Simulation summary

When polar orthorhombic ZrO2 (space group 29) with cation-site Sc at 12.5% and compensating O vacancies on 3.12% of the O sublattice (mechanically free, single Zr28Sc4O62 SQS, monodomain, long axis as 1, polarization as 3, sign of P taken from the fluorite reference) is calculated with HSE06 (remark: not checked against measurements; the polar phase is strongly distorted; functionals disagree widely), the 33 component of the piezoelectric strain tensor d is 0.4 pm/V and the effective d33,f of a film clamped by its substrate, along c is -0.61 pm/V. We ran PBEsol on (Mg, Hf)-codoped w-GaN with Mg on 25% and Hf on 25% of cation sites (unstressed single-domain crystal, disorder represented by a single Ga24Mg12Hf12N48 quasirandom cell) (remark: the same calculation in r2SCAN+rVV10 missed its lab check) and found that its 33 component of the piezoelectric strain tensor d is 28.5 pm/V, its 31 component of the piezoelectric strain tensor d is -9.9 pm/V, its 15 component of the piezoelectric strain tensor d is -3.6 pm/V and its effective d33,f of a film clamped by its substrate, along c is 15.17 pm/V. When polar orthorhombic HfO2 (space group 29) with cation-site Co at 6.25% and compensating O vacancies on 3.12% of the O sublattice (mechanically free, single Hf30Co2O62 SQS, monodomain, long axis as 1, polarization as 3, sign of P taken from the fluorite reference) is calculated with r²SCAN (remark: not checked against measurements), the 33 component of the piezoelectric strain tensor d is -1.0 pm/V, the 31 component of the piezoelectric strain tensor d is -3.8 pm/V, the 32 component of the piezoelectric strain tensor d is -2.2 pm/V, the 15 component of the piezoelectric strain tensor d is -3.7 pm/V, the 24 component of the piezoelectric strain tensor d is 6.0 pm/V and the effective d33,f of a film clamped by its substrate, along c is -2.73 pm/V. When polar orthorhombic (Pca21) HfO2 with Ca on 3.12% of the cation sites and compensating vacancies on 1.56% of the O sites (stress-free, one quasi-random Hf31CaO63 cell, single domain, axis 1 the long one and 3 along the polarization as counted from fluorite) is calculated with r²SCAN (remark: not checked against measurements), the 33 component of the piezoelectric strain tensor d is -1.4 pm/V, the 31 component of the piezoelectric strain tensor d is -3.2 pm/V, the 32 component of the piezoelectric strain tensor d is -2.0 pm/V, the 15 component of the piezoelectric strain tensor d is -3.1 pm/V, the 24 component of the piezoelectric strain tensor d is 6.2 pm/V and the effective d33,f of a film clamped by its substrate, along c is -2.94 pm/V. When (Zn, W)-codoped w-GaN with Zn on 25% and W on 8.33% of cation sites (unstressed single-domain crystal, disorder represented by a single Ga32Zn12W4N48 quasirandom cell) is calculated with r²SCAN (remark: the same calculation in r2SCAN+rVV10 missed its lab check; the gap is narrow, which makes responses unsure), the 33 component of the piezoelectric strain tensor d is 2.8 pm/V, the 31 component of the piezoelectric strain tensor d is -1.3 pm/V, the 15 component of the piezoelectric strain tensor d is -2.5 pm/V and the effective d33,f of a film clamped by its substrate, along c is 2.08 pm/V. We ran LDA on Ga-doped wurtzite Al0.67Sc0.33N with Ga on 16.7% of cation sites (unstressed single-domain crystal, disorder represented by a single Al24Sc16Ga8N48 quasirandom cell) (remark: the same calculation in r2SCAN+rVV10 missed its lab check) and found that its 33 component of the piezoelectric strain tensor d is 25.8 pm/V, its 31 component of the piezoelectric strain tensor d is -9.4 pm/V, its 15 component of the piezoelectric strain tensor d is -2.9 pm/V and its effective d33,f of a film clamped by its substrate, along c is 12.92 pm/V. When the polar Pca2₁ phase of HfO2 with 6.25 cat.% Sr and compensating vacancies on 3.12% of O sites, the Sr filling adjacent cation planes perpendicular to b in turn (0 GPa, relaxed Hf30Sr2O62 supercell, single domain, 1-axis on the long axis, 3-axis on the polarization vector as defined from cubic fluorite) is calculated with r2SCAN+rVV10 (remark: not checked against measurements), the 33 component of the piezoelectric strain tensor d is -1.4 pm/V, the 31 component of the piezoelectric strain tensor d is -3.7 pm/V, the 32 component of the piezoelectric strain tensor d is -2.0 pm/V, the 15 component of the piezoelectric strain tensor d is -5.8 pm/V, the 24 component of the piezoelectric strain tensor d is 4.6 pm/V and the effective d33,f of a film clamped by its substrate, along c is -3.12 pm/V. We ran PBEsol on (Na, Al)-codoped w-ZnO with Na on 16.7% and Al on 16.7% of cation sites (unstressed single-domain crystal, disorder represented by a single Zn32Na8Al8O48 quasirandom cell) (remark: the same calculation in r2SCAN+rVV10 missed its lab check; the gap is narrow, which makes responses unsure) and found that its 33 component of the piezoelectric strain tensor d is 13.5 pm/V, its 31 component of the piezoelectric strain tensor d is -6.3 pm/V, its 15 component of the piezoelectric strain tensor d is -11.9 pm/V and its effective d33,f of a film clamped by its substrate, along c is 6.91 pm/V.